Calculated properties

Formula; Space group; System; Theory; Remark; Result
reaction 5 Mo(CO)₆(g) + Si₃H₈(g) → Mo₅Si₃(s) + 30 CO(g) + 4 H₂(g); -; -; r²SCAN+rVV10//rev-vdW-DF2; this method missed its lab check, putting depositions too far uphill; "electronic reaction energy 22.28 eV; reaction free energy with each gas at 1 bar (200 °C) 2.06 eV; reaction free energy with each gas at 1 bar (300 °C) -1.78 eV; reaction free energy with each gas at 1 bar (400 °C) -5.56 eV"
protonolysis channel of the gas-phase Al(CH₃)₂Cl + CH₃C(O)OH reaction leading to Al(CH₃C(O)O)(CH₃)₂ + HCl; -; -; ωB97M-V//ωB97X-D3(BJ); this method missed its lab check on activation energies; activation enthalpy at 298 K (from separated reactants, singlet path) -24.3 kJ/mol
SiHI2 adsorbed on Si/Ti-terminated C54-TiSi2(131) (axes a < b < c); -; -; RPBE//rev-vdW-DF2; "the same calculation in rev-vdW-DF2 missed its lab check; some starts fell apart, so it may be short-lived"; formation energy (against HI(g), SiH4(g) and H2(g)) -2.61 eV
amorphous HfO₂ (6.7 F nm⁻²); -; ligand transfer F* + GaCl3 → Cl* + GaFCl2, which hands Cl to a top Hf atom (originally bonded to 5 F and 1 O), 1.19 nm² cell; RPBE//r²SCAN+rVV10; "not checked against measurements; one patch of a glass that a learned potential made; the surface is metastable, as it has a lower form"; "adsorption energy before reaction (negative if bound) -0.27 eV; reaction energy (from the separated reactants to the separated products) 0.63 eV; reaction energy (from the separated reactants to the adsorbed products, before desorption) 0.11 eV; desorption energy of the gaseous product 0.52 eV"
amorphous Ga-Zn-O with Ga:Zn = 1:5; -; "O atom (bonded to 1 Ga and 3 Zn; 2.48 Å from the defect) at interstitial H (charge -1; as H on metal; nearest metals Zn at 1.5 Å, Zn at 2.0 Å, Zn at 2.7 Å, Zn at 2.8 Å and Zn at 3.0 Å)"; LAK on r²SCAN geometries; "such values missed their lab check; a learned potential made the glass; usually not the lowest form at this charge"; quadrupole coupling C_Q of ¹⁷O 0.99 MHz
gas-phase dissociative ionization e⁻ + Pt(OH)(acac) → Pt(acac)⁺ + OH + 2 e⁻; -; acac: acetylacetonato; PBE0-D3(BJ)//ωB97X-D3(BJ); not checked against measurements; thermochemical threshold energy at 0 K 10.51 eV
isolated Mo adatom on Ta(110) with 25% Ge in the top layer; -; -; GGA-PBEsol; "the same calculation in r2SCAN+rVV10 missed its lab check on metal adatoms; the adatom is metastable, as it's lower once it enters or rearranges the surface; the clean slab's structure differs between functionals; the added element's arrangement is assumed"; adsorption energy from the free atom (negative if bound) -5.965 eV
protonolysis channel of the gas-phase HfF₄ + HN(CH₃)₂ reaction leading to Hf(N(CH₃)₂)F₃ + HF; -; -; collision-limit rate theory on r²SCAN-D4//ωB97X-D3(BJ); "the same calculation in ωB97M-V missed its lab check on rates; no saddle was found, and the real rate may be far lower; the pair may be trapped as a complex; a second search found a slower path, over a saddle"; "log10 of an upper bound on the rate constant in cm³ molecule⁻¹ s⁻¹ (100 °C, high-pressure limit) -24.3; log10 of an upper bound on the rate constant in cm³ molecule⁻¹ s⁻¹ (200 °C, high-pressure limit) -21.2; log10 of an upper bound on the rate constant in cm³ molecule⁻¹ s⁻¹ (300 °C, high-pressure limit) -19.1; log10 of an upper bound on the rate constant in cm³ molecule⁻¹ s⁻¹ (400 °C, high-pressure limit) -17.7"
zircon-type ZrSiO₄; -; indium hopping between interstitial positions, path: the lowest for long-range travel along one line, charge +3; HSE; not checked against measurements; migration barrier 0.25 eV
O vacancy in the interfacial region of orthorhombic HfO₂(100) on amorphous SiO₂; -; 0.3 Å into the orthorhombic HfO2 from interface 1; TASK; "one site in one model; the same calculation in HSE06 missed its lab check"; "transition level above valence band of orthorhombic HfO2 (0/-1) 4.66 eV; transition level above valence band of orthorhombic HfO2 (-1/-2) 4.61 eV"
InAlP2; P-4m2; Sn on Al's site; DD-RSH-CAM; -; "distance from the Sn atom to its nearest neighbour, P (charge 0) 2.58 Å; displacement of the Sn atom from the lattice site (charge 0) 0.15 Å; distance from the Sn atom to its nearest neighbour, P (charge -1) 2.65 Å; displacement of the Sn atom from the lattice site (charge -1) 0.42 Å"
reaction Ru(EtCp)2* → Ru(EtCp)* + (EtCp)* on Ru(0001) precovered with 7.5 CO per nm²; -; 1.59 nm² cell; optB88-vdW//rev-vdW-DF2; "the same calculation in rev-vdW-DF2 missed its lab check on clean surfaces' barriers; any barrier to entering the layer is left out; DFT didn't follow the whole path"; energy of the transition state relative to the gas-phase reactant -0.53 eV
an As vacancy near the interface of pseudomorphic In0.5Ga0.5As on InP(001); -; 0.8 Å into the In0.5Ga0.5As from interface 1, at a site bonded to 1 Ga + 3 In; r²SCAN; "one site in one model; one charge is only metastable; the same calculation in HSE06 missed its lab check"; "transition level above valence band of In0.5Ga0.5As (+3/+2) -0.31 eV; transition level above valence band of In0.5Ga0.5As (+3/+1) -0.52 eV; transition level above valence band of In0.5Ga0.5As (+2/+1) -0.73 eV; transition level above valence band of In0.5Ga0.5As (+1/0) 0.45 eV; transition level above valence band of In0.5Ga0.5As (+1/-1) 0.39 eV; transition level above valence band of In0.5Ga0.5As (0/-1) 0.34 eV"
the reaction Co(tmeda)(C2H5)Cl* + H* → Co(tmeda)Cl* + C2H6* on Co(0001); -; tmeda: tetramethylethylenediamine; harmonic transition-state theory on optB88-vdW//rev-vdW-DF2; "the same calculation in rev-vdW-DF2 missed its lab check on barriers; the barrier may be far too high, as the path may not begin at the reactant's lowest pose; further bonds break past the saddle"; "log10 of the forward rate constant in s⁻¹ (200 °C, per site at unit coverages) -0.2; log10 of the forward rate constant in s⁻¹ (300 °C, per site at unit coverages) 1.9; log10 of the forward rate constant in s⁻¹ (400 °C, per site at unit coverages) 3.5"
4H-silicon carbide; P6₃mc; chlorine–nitrogen defect pair (Cl_C–N_C), in its lowest form at each charge; HSE; not checked against measurements; "transition level above valence band (+1/0) 2.55 eV; pressure coefficient of the transition level's height above the valence band (+1/0) 6 meV/GPa; pressure coefficient of the transition level's depth below the conduction band (+1/0) -4 meV/GPa"
amorphous In2O3; -; "O atom (bonded to 4 In; 1.75 Å from the defect) at interstitial H (charge -1; as a hydroxyl; nearest metals In at 2.3 Å, In at 2.6 Å, In at 2.7 Å, In at 2.9 Å and In at 3.0 Å)"; r²SCAN; "not checked against measurements; a learned potential made the glass; metals trap two of the electrons, and in HSE06 such forms are almost never as stable as charge +1; includes a lasting rearrangement of the glass; without the cell's charged background, about 0.2 eV higher per unit of positive charge; with the core hole its sign may differ"; "initial-state O 1s binding-energy shift (relative to its element's mean in the defect-free film) -0.02 eV; initial-state O 1s binding-energy shift (relative to the same atom without the defect) -0.25 eV"